Computed values

## Hf6Sb2As (P-62m)
PET-OMat-S (machine-learned potential) results
Hill shear modulus: 46.81 GPa
isotropic Young's modulus in the Voigt–Reuss–Hill (VRH) scheme: 124.6 GPa
single-crystal elastic constant C11: 175.5 GPa
single-crystal elastic constant C12: 92.70 GPa
single-crystal elastic constant C13: 103.3 GPa
single-crystal elastic constant C33: 157.0 GPa

## Pd2CuGa (No. 123)
PET-OMat-S (machine-learned potential) results
single-crystal elastic constant C44: 72.02 GPa
Hill-averaged Poisson ratio: 0.333
polycrystalline longitudinal elastic wave velocity v_l: 4.684 km s⁻¹
v_t (polycrystal): 2.345 km s⁻¹
θ_D from elastic constants: 323.6 K